DFT results

HfC (Fm-3m), shear plane (001), shear direction [110], remaining stresses zero
functional: PBEsol
remark: the same calculation in r2SCAN missed its lab check
ideal shear strength (ISS) taken as the first peak in true stress: 30.7 GPa

monoclinic HfO2 (P2_1/c), V(O)-H(i) complex, on O bonded to 4 Hf at 2.20 Å on average, magnetization 0 μB per cell at charge -1 and 1 μB per cell at charge -2
functional: DD-r2SCAN
remark: such barriers missed their lab check, and real ones can be far lower
classical barrier for electron capture at charge state -1 (configuration-coordinate diagram): 0.00 eV
Marcus barrier for conduction-band electron capture by the -1 charge state: 0.01 eV